Computed values

Within r2SCAN+rVV10, InGaAsP (R3m) is found to have an isochoric specific heat capacity (298 K) of 0.315 kJ/(kg K).